Simulation summary

According to rev-vdW-DF2//r2SCAN+rVV10, the etch step *Al + *Br → AlBr(g) (the Al is an adatom, and takes Br from the terrace) on RuAl(110) with 1.0 Br per square nanometre adsorbed on its terrace (1.00 nm² cell) (remark: not checked against measurements; its electronic state is in doubt; r2SCAN+rVV10's magnetism here may be an artefact) has an energy barrier of 0.52 eV, a reverse barrier from the adsorbed products of 0.46 eV and a maximum energy climb along the path through desorption, from any state to a later one of 3.07 eV. According to PBEsol on r2SCAN+rVV10 geometries, paired Mg_Al and V_N at the 180° DW on (101̄0) in wz-AlN (the zigzag inversion boundary IDB*, charge +2, defect at (0.333, 0.667, 0) and (-0.333, 0.333, 0) of the non-polar parent's cell, one defect per 93 Å² of wall, wall moving held flat) (remark: not checked against measurements; uncorrected for its images' field, which can attract the wall) has a maximum cumulative energy rise as the domain wall passes the defect, easier direction of 3.433 eV and a maximum cumulative energy rise as the domain wall passes the defect, harder direction of 3.684 eV. At the scalar-relativistic r2SCAN level, a single gas-phase pair of neutral Ag and Sn atoms (lowest electronic state found, spin-unrestricted) shows a S² expectation value at an internuclear distance of 2.4 Å of 0.76. According to r2SCAN+rVV10, a freestanding HfO₂ membrane with (100) faces and 2 cation layers, derived from the polar oIII polymorph (Pca2_1) (polar axis c, with 2 × (O replaced by 2 F) on each face per 25 Å² cell) (remark: not checked against measurements) has a cation interlayer distance d_1,2, counted from the surface and averaged over the two sides of the slab of 2.656 angstrom. At the PBEsol on r2SCAN+rVV10 geometries level, the rutile modification of TiO₂ ((100) film at +2% biaxial strain, space group Pnn2, the ideal rutile cell's axes) (remark: not checked against measurements) shows a mean Z*_aa(Ti) of 6.08 e, an average Born effective charge of Ti along the b axis of 6.48 e, a site-averaged BEC of Ti along c of 7.40 e, a mean Z*_aa(O) of -3.04 e, an average Born effective charge of O along the b axis of -3.24 e and a site-averaged BEC of O along c of -3.70 e. At the DFT (r2SCAN) level, Pca2₁ HfO₂ with Sc on 3.12% and Ta on 3.12% of the cation sites (stress-free, one quasi-random Hf30ScTaO64 cell, uniform polarization reversal through the tetragonal structure) (remark: not checked against measurements) shows an activation barrier for ferroelectric switching of 90.9 meV per formula unit, an E_reversed − E_initial (dopants fixed in place) of -0.3 meV per formula unit and a half of the polarisation reversal 2P_s along the c-axis of 52.1 μC/cm². At the HISS level, a single Si vacancy in the near-interface region of Si₄O₅N₂ on (001)-oriented Si (0.6 Å into the Si from interface 2, at a site bonded to 2 O + 2 Si, Fermi level at the VBM of Si, against Si) (remark: one site in one model; includes a wider rearrangement of the stack; the carrier is trapped on other atoms nearby; a charge may be bound only by the small cell; not checked against measurements) shows a formation energy, charge state +1 of 3.67 eV. At the DFT (r2SCAN) level, an N dangling bond (backed by three Ga) near the interface of SiO₂ on GaN(11̄00) (1.0 Å into the GaN from interface 1) (remark: one site in one model; shallow levels aren't counted) shows a stable charge state q at E_F = E_V (GaN) of 0.00 e and a stable charge state at the CBM of GaN of -1 e. According to r2SCAN on r2SCAN+rVV10 geometries, a freestanding ZrO₂ membrane with (101) faces and 8 cation layers, derived from the tetragonal P42/nmc polymorph (indexed on a 3.6 × 3.6 × 5.2 Å cell, in-plane lattice relaxed, with areas as cut, bare) (remark: not checked against measurements) has a γ_surf (mean of both faces) of 1.18 J/m², an excess energy over the monoclinic bulk crystal (space group P21/c) of 288.1 meV per cation, an E_rel of the parent crystal (reference: bulk monoclinic P21/c) of 79.8 meV per cation and an absolute vacuum-level difference between the two surfaces of 0.01 eV. According to one-shot HSE06 on r2SCAN+rVV10 orbitals and geometries, a freestanding Hf₀.₅Zr₀.₅O₂ membrane with (011) faces and 8 cation layers, derived from the polar oIII polymorph (Pca2_1) (polar axis c, Hf and Zr in alternate planes, with 3 HF taken up on each face per 37 Å² cell) (remark: not checked against measurements; includes the effect of the field from its faces' net charge) has a surface excess energy per unit area relative to the parent crystal and gaseous HF at 0 K, averaged over both sides of -0.713 J/m² and an energy above the monoclinic bulk (space group P21/c), with HF referenced to the free molecule at 0 K of -142.5 meV per cation. At the r2SCAN+rVV10//rev-vdW-DF2 level, dissociation of adsorbed SiH₂OCH₃ into SiHOCH₃* and H* on Si-terminated TaSi₂(101̄2) (remark: the same calculation in rev-vdW-DF2 missed its lab check; the surface itself rearranges) shows an E_a from the adsorbed reactant of 0.40 eV. According to ωB97X-D3(BJ), gaseous IO⁺ (triplet, cation of: iodine monoxide) has a net atomic charge of oxygen in the Hirshfeld scheme of 0.01 e, a net atomic charge of iodine in the Hirshfeld scheme of 0.99 e, a Hirshfeld ρ_s(O) of 0.94 and a Hirshfeld ρ_s(I) of 1.06. According to ωB97M-V//PBE0-D3(BJ), the gas-phase reaction MgCp2(SMe2) → MgCp2 + Me2S (remark: not checked against measurements) has a bond-breaking enthalpy at 298 K of 16.1 kJ/mol, a ΔG_r at 298 K and 1 bar of -27 kJ/mol, a ΔG_r at 500 K and 1 bar of -59 kJ/mol and a ΔG_r at 700 K and 1 bar of -89 kJ/mol. According to DFT (r2SCAN), an In atom (bonded to 4 O; 3.91 Å from the defect) at interstitial H (charge -1; as a hydroxyl; nearest metals Zn at 2.4 Å, Zn at 2.6 Å, Ga at 2.7 Å, In at 2.8 Å and In at 2.8 Å) in amorphous oxide with a metal composition of In:Ga:Zn = 4:2:3 (remark: not checked against measurements; a learned potential made the glass; metals trap two of the electrons, and in HSE06 such forms are almost never as stable as charge +1; without the cell's charged background, about 0.2 eV higher per unit of positive charge; with the core hole its sign may differ) has an initial-state chemical shift of the In 1s binding energy from its mean in the defect-free film of 0.49 eV and an initial-state ΔBE(In 1s) vs. the same atom without the defect of -0.04 eV. According to r2SCAN+rVV10, ytterbium-doped wurtzite GaN (16.7% of cation sites) (stress-free, one quasi-random Ga40Yb8N48 cell) (remark: not checked against measurements) has a thickness coupling coefficient kt² of 5.3 %. At the harmonic transition-state theory on optB88-vdW//rev-vdW-DF2 level, SiICH₃* dissociation to CH₃* + SiI* on Mo₃Si(110)-Si (remark: the same calculation in rev-vdW-DF2 missed its lab check on barriers) shows a log10 of the forward rate constant in s⁻¹ at 200 °C of -2.2, a log10 of the forward rate constant in s⁻¹ at 300 °C of 0.4, a log10 of the forward rate constant in s⁻¹ at 400 °C of 2.2 and a log10 of the backward rate constant in site⁻¹ s⁻¹ at 300 °C and unit coverages of 3.3.